Simulation summary

Task: estimate the DFT-r2SCAN result for LiRh2Be2 in P4/mbm.
Answer: interband imaginary permittivity ε″ at 3 eV 14 and interband imaginary permittivity ε″ at 5 eV 5.3

Q: What does DFT-r2SCAN give for Y<sub>8</sub>GeP<sub>3</sub>S<sub>4</sub> in R-3m, rhombohedral?
A: The interband imaginary permittivity ε″ at 0.5 eV is 3.0, the interband imaginary permittivity ε″ at 0.75 eV is 1.1, the interband imaginary permittivity ε″ at 1 eV is 0.73, the interband imaginary permittivity ε″ at 1.25 eV is 0.84, the interband imaginary permittivity ε″ at 1.5 eV is 2.4 and the interband imaginary permittivity ε″ at 2 eV is 4.4.

Task: estimate the DFT-r2SCAN result for ScZrPt<sub>6</sub> in P4/mmm, tetragonal.
Answer: interband imaginary permittivity ε″ at 3 eV 31 and interband imaginary permittivity ε″ at 5 eV 9.1

Q: What does DFT-r2SCAN give for CdMo6Se8 in R-3?
A: The interband imaginary permittivity ε″ at 3 eV is 15 and the interband imaginary permittivity ε″ at 5 eV is 12.

Task: estimate the DFT-r2SCAN result for Y<sub>3</sub>Pt<sub>2</sub>AuIn<sub>3</sub> in P-62m, hexagonal.
Answer: interband imaginary permittivity ε″ at 3 eV 14 and interband imaginary permittivity ε″ at 5 eV 6.9

Task: estimate the DFT-r2SCAN result for ScMgFe<sub>4</sub> in F-43m, cubic.
Answer: interband imaginary permittivity ε″ at 3 eV 13 and interband imaginary permittivity ε″ at 5 eV 5.9

Task: estimate the DFT-r2SCAN result for AgNbS<sub>2</sub> in P6<sub>3</sub>/mmc, hexagonal.
Answer: interband imaginary permittivity ε″ at 0.5 eV 0.01, interband imaginary permittivity ε″ at 0.75 eV 3.0, interband imaginary permittivity ε″ at 1 eV 11, interband imaginary permittivity ε″ at 1.25 eV 10, interband imaginary permittivity ε″ at 1.5 eV 11 and interband imaginary permittivity ε″ at 2 eV 13

Q: What does DFT-r2SCAN give for Cu<sub>3</sub>Ag<sub>3</sub>Zn<sub>2</sub> in Pm, monoclinic?
A: The interband imaginary permittivity ε″ at 3 eV is 5.2 and the interband imaginary permittivity ε″ at 5 eV is 4.1.

Q: What does DFT-r2SCAN give for Mg3Rh2PtIn3 in P-62m?
A: The interband imaginary permittivity ε″ at 3 eV is 13 and the interband imaginary permittivity ε″ at 5 eV is 7.6.

Task: estimate the DFT-r2SCAN result for TaRh in P4/mmm.
Answer: interband imaginary permittivity ε″ at 0.5 eV 36, interband imaginary permittivity ε″ at 0.75 eV 22, interband imaginary permittivity ε″ at 1 eV 17, interband imaginary permittivity ε″ at 1.25 eV 15, interband imaginary permittivity ε″ at 1.5 eV 15 and interband imaginary permittivity ε″ at 2 eV 27

Q: What does DFT-r2SCAN give for La<sub>2</sub>Ag<sub>2</sub>Si<sub>3</sub> in Cmcm, orthorhombic?
A: The interband imaginary permittivity ε″ at 0.5 eV is 39, the interband imaginary permittivity ε″ at 0.75 eV is 27, the interband imaginary permittivity ε″ at 1 eV is 19, the interband imaginary permittivity ε″ at 1.25 eV is 18, the interband imaginary permittivity ε″ at 1.5 eV is 19 and the interband imaginary permittivity ε″ at 2 eV is 22.

Q: What does DFT-r2SCAN give for Y2Rh5CuB2 in P4/mbm, #127?
A: The interband imaginary permittivity ε″ at 3 eV is 13 and the interband imaginary permittivity ε″ at 5 eV is 10.

Q: What does DFT-r2SCAN give for PtAu<sub>2</sub>Zn<sub>8</sub> in C2/m, monoclinic?
A: The interband imaginary permittivity ε″ at 0.5 eV is 103, the interband imaginary permittivity ε″ at 0.75 eV is 62, the interband imaginary permittivity ε″ at 1 eV is 41, the interband imaginary permittivity ε″ at 1.25 eV is 29, the interband imaginary permittivity ε″ at 1.5 eV is 21 and the interband imaginary permittivity ε″ at 2 eV is 13.

Task: estimate the DFT-r2SCAN result for MgRhAu<sub>2</sub> in I4/mmm, tetragonal.
Answer: interband imaginary permittivity ε″ at 0.5 eV 82, interband imaginary permittivity ε″ at 0.75 eV 35, interband imaginary permittivity ε″ at 1 eV 26, interband imaginary permittivity ε″ at 1.25 eV 24, interband imaginary permittivity ε″ at 1.5 eV 22 and interband imaginary permittivity ε″ at 2 eV 19

Task: estimate the DFT-r2SCAN result for Mg<sub>4</sub>Ag<sub>3</sub>Al in P4/mmm, tetragonal.
Answer: interband imaginary permittivity ε″ at 0.5 eV 72, interband imaginary permittivity ε″ at 0.75 eV 35, interband imaginary permittivity ε″ at 1 eV 26, interband imaginary permittivity ε″ at 1.25 eV 39, interband imaginary permittivity ε″ at 1.5 eV 38 and interband imaginary permittivity ε″ at 2 eV 17

Task: estimate the DFT-r2SCAN result for La2Pd3PtIn2 in P3m1.
Answer: interband imaginary permittivity ε″ at 0.5 eV 89, interband imaginary permittivity ε″ at 0.75 eV 43, interband imaginary permittivity ε″ at 1 eV 24, interband imaginary permittivity ε″ at 1.25 eV 16, interband imaginary permittivity ε″ at 1.5 eV 13 and interband imaginary permittivity ε″ at 2 eV 7.5